Simulation summary

ordered Cs₀.₂₅K₀.₇₅AcCl₄ in #166 was studied in r2SCAN, where its mean electron effective mass equals 1.10 m_e.
Fr2RbLuF6 in Fm-3m was studied in r2SCAN, where its mean electron effective mass equals 0.41 m_e.
ordered Cd₀.₈Hg₀.₂Se₀.₄Te₀.₆ in #160 was studied in HSEsol, where its mean electron effective mass equals 0.07 m_e.
Sn₃As₂S₆ in #147 was studied in HISS (remark: doubtful), where its mean electron effective mass equals 0.39 m_e.